Within PBEsol, MgZnO2 (space group Pmmn) (+2% biaxial strain in the (010) plane) is found to have a frequency of the lowest Γ-point optical mode (negative values denote imaginary frequencies) of 114.3 cm⁻¹ and a mean high-frequency relative permittivity of 4.169.
hcp Co (+1.2% biaxial strain in the (0001) plane) was studied in SevenNet-0 (machine-learned potential), where its frequency of the lowest Γ-point optical mode (negative values denote imaginary frequencies) equals 131.1 cm⁻¹.